DFT results

HSE06@PBE predicts that rhombohedral thallium bismuth disulfide (TlBiS2) (space group R-3m, rhombohedral) has a calculated energy gap of 0.89 eV. Experiment gives it a band gap of 0.4 eV.
TPSS gives trigonal Ta2NbVC2 (space group P3m1, trigonal) a calculated energy gap of 0.00 eV.
HSE06@PBE gives monoclinic LiCSe2 (space group P21/c, monoclinic) a calculated energy gap of 1.29 eV.
r2SCAN+rVV10 gives BSb (space group P-6m2) a calculated energy gap of 0.23 eV.